DFT results

CoVGe in F-43m; OFR2; calculated largest energy gap near the Fermi level 0.859 eV; calculated ε(lowest unoccupied) − ε(highest occupied) 0.859 eV
NiCu4ZnSe8 in R3m; TM; calculated band-gap energy 0.0 eV
Sc2InGaO6 in R-3; PBEsol; static dielectric constant κ 14
Mg12B23C in C2, middle pair; r2SCAN (remark: doubtful); energy change ΔE on forming the pair from isolated defects -0.009 eV
(110)-oriented CsCl-type PdCa surface in Pm-3m, 14.7 Å thick; vdW-DF-cx; calculated band-gap energy 0.0 eV
(101)-oriented Al2Cu2Ag surface in P4/mbm, 10.3 Å thick; r2SCAN; mean nearest-neighbor separation 2.517 angstrom; z_max − z_min of the slab's atomic positions 9.725 angstrom; shortest interatomic distance d_min 2.391 angstrom
(110)-oriented Ir4Ru surface in I4/m, 17.1 Å thick; SCAN+rVV10; E_vac − EF 5.2 eV
SnSc2Mg in P4/mmm, neutral Mg antisite on the Sn site (MgSn), 32-atom cell, μi = μi(pure element); PBEsol; formation enthalpy 1.8 eV
(10-10)-oriented Zn4Sc3Si2 surface in P-62m, 22.2 Å thick; r²SCAN+D3(BJ)-ATM; γ_surf 1.8 J/m^2
Pd3NiCo4Fe2 in P1; PBEsol; average distance between Pd and its 12 nearest neighbours 2.606 angstrom
CaMn2Bi2 in P-3m1, Ag substituting for Mn, 1 in 12; HSE06 (remark: doubtful: the moment doesn't fit the electron count, so bands are partly filled on this k-mesh); calculated largest energy gap near the Fermi level 0.726 eV; calculated ε(lowest unoccupied) − ε(highest occupied) 0.000 eV; net spin magnetization integrated over the cell 5 μB; maximum local spin moment 4.446 μB
GaSiO3 in P-31m; MS-B86bl; orientationally averaged effective hole mass (harmonic average) 0.589 m0
Fe3B4 in Immm, (010) surface, 7.4 Å film; PET-OMat-S (machine-learned potential); γ_surf 2.7 J/m^2
BaZrN2, (100) film, about 10 Å thick, with Ca for the outermost Ba; sX-LDA; calculated direct gap Eg,dir 1.764 eV
Si5Ge3C2 in Cm; PET-OMAD-S (machine-learned potential); GH 66.18 GPa; E_Hill 164.8 GPa; maximum phonon frequency at Γ (simulation cell) 705.1 1/cm; polycrystalline Poisson's ratio ν (Hill average) 0.245; theoretical Vickers hardness (Hv, empirical model) 9.993 GPa; aggregate compressional wave velocity VP 7.098 km/s
GaIn3Al2N2As4 in Cm; r2SCAN; V/N 21 A^3/atom
(100)-oriented Cu3Ag2Co2 surface in C2/m, 8.5 Å thick; PBEsol; γ_surf 2.2 J/m^2
Au12Cu3Zn in P4/mmm; r2SCAN; a 4.009 angstrom; lattice parameter c 16.19 angstrom
MoWS2Se2 in Pmn21, W-site Sc (ScW), 1 out of 4; PBEsol+SOC (remark: doubtful); net spin magnetization integrated over the cell 0.014 μB; maximum local spin moment 0.002 μB
Al2GaInP2Sb2 in Cm; r2SCAN; V/N 26 A^3/atom
PtLaSbO6 in P312; vdW-DF2 (remark: doubtful: it includes the strain energy of another functional's geometry); ΔEf -2.0 eV per atom
SnGe2SiO8 in Cmmm, neutral Ge vacancy, 24-atom cell; r2SCAN; mean radial displacement of the defect's first coordination shell (positive outward) 0.112 angstrom; maximum host-atom displacement 0.165 angstrom
La2FeAlC in P4/mmm; MACE-MPA-0 (machine-learned potential); elastic stiffness constant C44 33.44 GPa; polycrystalline Poisson's ratio ν (Hill average) 0.311; aggregate compressional wave velocity VP 4.413 km/s; aggregate shear-wave velocity VS 2.313 km/s; ΘD (elastic) 278.2 K
(110)-oriented AuPd4Nb5 surface in P4/mmm, 3.9 Å thick; PBEsol; N(E) within ~0.2 eV of EF 1.204 states/eV per atom